Computed values

Calculations on the reaction chain-C6* → 2 CCC* on Al/Ir-terminated IrAl(110) (chain-C6: a chain of bare carbon atoms) with RPBE//rev-vdW-DF2 (remark: not checked against measurements) yield a ΔE of reaction with adsorbates at infinite separation of 0.71 eV.
Calculations on the reaction MoO2Cl2 → MoO2Cl* + Cl* (dissociative adsorption) on W(110) with an ordered (2×1) O adlayer in triply coordinated sites at θ = 1/2 (1.13 nm² simulation cell) with rev-vdW-DF2//r2SCAN+rVV10 (remark: not checked against measurements; other bonds change too) yield an overall reaction energy, from the separated reactants to the product of -2.21 eV.
Calculations on MoOCl$_4$(a) + AlH$_2$(a) → MoOCl$_3$(a) + AlH$_2$Cl(a) on a Mo(110) surface with optB88-vdW//rev-vdW-DF2 (remark: this method puts whole depositions too far uphill) yield a ΔE of reaction with adsorbates at infinite separation of -0.87 eV.
With optB88-vdW//rev-vdW-DF2, we obtain for the surface step CH$_3$O(ads) → HCHO(ads) + H(ads) on CsCl-structured RuSi(110) with mixed Ru/Si termination (remark: not checked against measurements) a ΔE of reaction with adsorbates at infinite separation of 0.63 eV.
Calculations on the reaction O-H* + MoCl5 → O-MoCl4* + HCl at a full inhibitor layer of HCOOH (bound by HCOOH + OH* → CHO2* + H2O; 4.5 per nm²) on amorphous Al$_2$O$_3$ with 7.2 OH/nm² (1.11 nm² periodic slab model) with rev-vdW-DF2//r2SCAN+rVV10 (remark: not checked against measurements; one patch of a glass that a learned potential made; other bonds change too; the slab has a lower form) yield a reaction energy from the separated reactants to the adsorbed products of 0.11 eV and an overall reaction energy, separated reactants to separated products of 0.44 eV.
With optB88-vdW//rev-vdW-DF2, we obtain for bond scission in adsorbed SiClF$_2$ yielding SiF$_2$* + Cl* on the Ni/Si termination of NiSi(010) (Miller indices for b < a < c) (remark: not checked against measurements) a ΔE of reaction with adsorbates at infinite separation of -0.39 eV.
With r2SCAN+rVV10, we obtain for the reaction SiH2Cl* → SiH2* + Cl* (decomposition of an adsorbed fragment; the group's Cl moves to a surface Si atom that is three or more bonds from its site, and its Si atom bonds to a surface Si atom that is two bonds from its site) at the two atoms of one dimer (Si-SiH2Cl and Si-Cl) on otherwise adsorbate-free Si(001)-2×1 at +1.5% in-plane strain (2.44 nm² simulation cell) (remark: not checked against measurements; a bare dimer is flat rather than buckled in some state; on this stretched face a flat dimer may be lower) a ΔE$_r$ to the product at the lowest-energy site found of -0.90 eV.
Calculations on *SiH$_3$CH$_2$CHCH$_2$ → *CH$_2$CHCH$_2$ + *SiH$_3$ on the Si-terminated (111) facet of CoSi$_2$ with r2SCAN+rVV10//rev-vdW-DF2 (remark: not checked against measurements) yield a ΔE of reaction with adsorbates at infinite separation of -0.94 eV.
With optB88-vdW//rev-vdW-DF2, we obtain for the surface reaction N$_2$(ad) → 2 N(ad) on Ir(111) with coadsorbed NH (7.8 nm⁻²) (periodic surface cell of 1.03 square nanometres) (remark: not checked against measurements; the layer rearranges into a higher form than its reference, and a lower one may exist) a ΔE of reaction with adsorbates at infinite separation of 1.78 eV.
With rev-vdW-DF2, we obtain for CH$_3$C(CH$_3$)O(a) → CH$_3$CCH$_3$(a) + O(a) on the Si-terminated (111) face of TiSi$_2$, Strukturbericht C54 (remark: not checked against measurements) a ΔE of reaction with adsorbates at infinite separation of -0.52 eV.
With r2SCAN+rVV10, we obtain for the etch step *RuF4 + *F → RuF5(g) (the Ru is an adatom, and takes F from the terrace) on Ru(0001) at a terrace loading of 8.9 F/nm² (in-plane supercell area: 1.01 nm2) (remark: not checked against measurements; the open-shell product is less sure) an overall reaction energy to the desorbed products of 3.71 eV and a product desorption energy of 3.78 eV.
With rev-vdW-DF2, we obtain for *AlHBr → *AlH + *Br on Al$_3$Ta(110) (Al-terminated) (remark: this method puts whole depositions too far uphill) a ΔE of reaction with adsorbates at infinite separation of 0.40 eV.